GeInN₂Sc₄ (P6̄m2, No. 187) was studied in r2SCAN, where its daylight through a 10 nm film equals 33 %. Mg₂NSn (R3̄m, No. 166) was studied in r2SCAN, where its daylight through a 10 nm film equals 36 %. Within r2SCAN, DySe₂ (P4/nmm, No. 129) is found to have a daylight through a 10 nm film of 68 %. SrTeSe2 (Pm) was studied in r2SCAN+rVV10, where its daylight through a 10 nm film equals 59 %. Ba₂Bi₃ (Immm, No. 71) was studied in r2SCAN+rVV10, where its daylight through a 10 nm film equals 29 %. Within r2SCAN, B₃Ir₂ (P6₃/mmc, No. 194) is found to have a daylight through a 10 nm film of 24 %. Within r2SCAN, PbY2O2 (I4/mmm) is found to have a daylight through a 10 nm film of 82 %. SSbY (P4/nmm, No. 129) was studied in r2SCAN, where its daylight through a 10 nm film equals 43 %. YScO2 (R-3m) was studied in r2SCAN, where its daylight through a 10 nm film equals 59 %. AsBaBi (P2₁/m, No. 11) was studied in r2SCAN+rVV10, where its daylight through a 10 nm film equals 45 %. Within r2SCAN, InIr₅Mg₂Si₂ (P4/mbm, No. 127) is found to have a daylight through a 10 nm film of 28 %. Sc4GeN2S (P-6m2) was studied in r2SCAN, where its daylight through a 10 nm film equals 37 %. Within r2SCAN, Sr2PtGa3 (Fmmm) is found to have a daylight through a 10 nm film of 43 %. Within r2SCAN, BaNiRh₂ (R3̄m, No. 166) is found to have a daylight through a 10 nm film of 25 %. Ge₃Y (Cmcm, No. 63) was studied in r2SCAN, where its daylight through a 10 nm film equals 22 %. CaIrN (P4₂/mmc, No. 131) was studied in r2SCAN, where its daylight through a 10 nm film equals 47 %.